Computed values

| Formula | Case | Method | Remark | Result |
|---|---|---|---|---|
| amorphous ternary oxide containing gallium and zinc in a mole ratio of 2 to 1 | Ga atom (bonded to 5 O at 1.87 to 2.08 Å), melt-quench model no. 5, without defects | DFT-r2SCAN | such values missed their lab check; a learned potential made the glass | ⁷¹Ga quadrupolar coupling constant C_Q -19.6 MHz; EFG asymmetry parameter η 0.57 |
| amorphous ternary oxide containing indium and gallium in a mole ratio of 1 to 5 | Ga atom (bonded to 5 O; 3.46 Å from the defect) at an O vacancy (charge +2; the missing O was bonded to 3 Ga; nearest metals Ga at 1.4 Å, Ga at 2.2 Å, Ga at 2.4 Å, Ga at 3.4 Å and Ga at 3.5 Å) | HSE06 on r2SCAN geometries | such values missed their lab check; a learned potential made the glass; the structure isn't a minimum in HSE06; includes a lasting rearrangement of the glass | ⁷¹Ga quadrupolar coupling constant C_Q 21.8 MHz |
| amorphous In-Ga-Zn oxide (In:Ga:Zn = 1:4:1) | Ga atom (bonded to 5 O; to 4 O without the defect; 2.54 Å from the defect) (the lower in coupling of 2 such) at interstitial H (charge -1; as a hydroxyl; nearest metals Ga at 2.4 Å, Zn at 2.4 Å, Ga at 2.5 Å, Ga at 2.5 Å and In at 2.8 Å) | HSE06 on r2SCAN geometries | such values missed their lab check; a learned potential made the glass; metals trap two of the electrons, and in HSE06 such forms are almost never as stable as charge +1 | ⁷¹Ga quadrupolar coupling constant C_Q -15.4 MHz |
| a-Ga2O3 | Ga atom (bonded to 5 O at 1.86 to 2.13 Å), melt-quench model no. 8, without defects | DFT-r2SCAN | such values missed their lab check; a learned potential made the glass | ⁷¹Ga quadrupolar coupling constant C_Q -18.8 MHz; EFG asymmetry parameter η 0.55 |